Simulation summary

Calculations on oxygen vacancy in TiN(001)/a-Ta₂O₅/TiN(001) stack with oxygen content raised by 5.2 atoms per nm² (4.4 Å from the electrode's outer plane at interface 1, in the amorphous Ta2O5, at a site bonded to 2 Ta, 8.6×10¹³ per cm²) with LAK (remark: one site in one model; includes another atom's leaving its site; includes a wider rearrangement of the stack; not checked against measurements) yield an E^f at EF of the metal electrode, vs. O₂ molecules of 4.90 eV, a ΔE_scav for this O taking an inner N site of the electrode, with the N displaced towards or into the interface, negative if favorable of 5.25 eV, an oxygen scavenging energy of this site, with the O filling an existing N vacancy of the electrode (negative = favorable) of 0.30 eV and an interface segregation energy of O from this site, nearer interface (negative if favourable) of 3.32 eV.

Calculations on vacancy-assisted W migration in titanium disilicide (TiSi₂) (space group Fddd) (on Ti's site, paired with a vacancy of Ti, axes a < b < c, rich limits set by the pure elements or spontaneous vacancies, ignoring other compounds) with RPBE on r2SCAN geometries (remark: the same calculation in r2SCAN missed its lab check; diffusion in real samples may be far faster) yield a diffusion activation energy at the equilibrium vacancy concentration under Ti-rich conditions of 8.88 eV and a diffusion activation energy at the equilibrium vacancy concentration under Si-rich conditions of 7.33 eV.

With r2SCAN ΔSCF on r2SCAN+rVV10 geometries, we obtain for a C atom (in C6H18N3Sn; bonded to 3 H and N; one of 6 alike) of the adsorbed product of the step Si-H* + Sn(NMe2)4 → Si-Sn(NMe2)3* + HNMe2 on Si(100)-(2×1) with the dangling bond of every dimer atom saturated by one H (coverage 0.85 per nm²) (remark: its lab check passed, but had no case like this; the product may have lower forms) a C 1s core-level binding energy (CLBE, from the surface's pre-adsorption vacuum level, aligned to one measured peak) of 289.85 eV.

Calculations on bis(ethylcyclopentadienyl)ruthenium adsorbed on a full inhibitor layer of CF3COOH (bound by CF3COOH + OH* → C2O2F3* + H2O; 3.4 per nm²), less one molecule per cell, on amorphous SiO2 with 4.1 OH per nm² (1.45 nm² cell, gas at 10 Pa) with transition-state theory on HSE06-D3(BJ)//r2SCAN+rVV10 (remark: not checked against measurements; one patch of a glass that a learned potential made; the slab has a lower form; with estimated vibrations) yield a log10 of the fractional coverage of physisorbed or chemisorbed intact molecules in equilibrium with the gas at 250 °C, not counting reactions of -7.5.

Calculations on gaseous GaMe2(hfac) (name: (hexafluoroacetylacetonato)dimethylgallium) with ωB97X-D3(BJ) yield a central atom–ligand distance d(Ga–C) of 1.951 angstrom, a central atom–ligand distance d(Ga–O) of 1.996 angstrom, a ∠C–Ga–C of 135 °, a min ∠C-Ga-O of 105 °, a maximum C–Ga–O valence angle of 106 ° and a ∠O–Ga–O of 90 °.

With RPBE//rev-vdW-DF2, we obtain for cyclo[CCHCH(O)CH₂CH₂CH]* → cyclo[CCCH₂CH₂CH(O)CH]* + H* on Ru(0001) an activation energy from the adsorbed reactant of 0.58 eV.

With r2SCAN+rVV10, we obtain for Ni adatom on a free-standing 1T-PtS₂ monolayer with a nearest-neighbour S divacancy across the layer, one vacancy in the top and one in the bottom face (where it lands) (remark: this method missed its lab check) a magnitude of z relative to the sheet midplane of 1.34 angstrom.

Calculations on a lone iridium adatom at a B step on Ir(111) whose edge has magnesium in every second site with r2SCAN+rVV10 (remark: this method missed its lab check on barriers; the adatom is metastable, as it's lower once it enters or rearranges the surface; the program warned about an electronic state; the added element's arrangement is assumed) yield an exchange barrier for interlayer transport down the step, measured from the upper-edge site of 0.439 eV and an ES barrier for descent by exchange, E_saddle(step) − E_saddle(terrace) of -0.278 eV.

With r2SCAN+rVV10, we obtain for polar orthorhombic (Pca21) Hf0.5Zr0.5O2 with Ti on 25% of the cation sites (stress-free, one quasi-random Hf12Zr12Ti8O64 cell, uniform polarization reversal with the polar and spacer layers swapping roles) a mean distance moved by the anions relative to the cations of 0.464 angstrom and an effective charge per anion over the polarization reversal path of -1.95 e.

Calculations on a Zr substitutional on Ta (Zr_Ta) in B-tantalum pentoxide (space group C2/c) (with the pure elements as reservoirs) with HSE06 hybrid DFT (remark: a hybrid suits this metal reservoir poorly; not checked against measurements) yield an energy of defect formation with the Fermi level at the gap centre of -0.29 eV, a favoured charge state with the Fermi energy at the middle of the band gap of -1 e, an E_form at the VBM (q = +1) of 0.17 eV and an E_form at the VBM (q = -1) of 2.09 eV.

Calculations on the aqueous half-reaction [CrO3F2]²⁻ + H2O + 3 H⁺ + 3 e⁻ ⇌ [CrF2(OH)3(H2O)]²⁻ with r2SCAN-D4/SMD//B3LYP-D4 with 12 explicit outer waters (remark: the method's mean absolute error on like measurements is 0.30 V) yield a standard reduction potential E° versus the standard hydrogen electrode of 1.00 V.

With B2GP-PLYP-D3(BJ)//ωB97X-D3(BJ), we obtain for the gas-phase ion-pair formation e⁻ + SiEt(NMe2)3 → Si(NMe2)3⁺ + C2H5⁻ + e⁻ (remark: not checked against measurements) a thermochemical threshold at 0 K of 8.81 eV.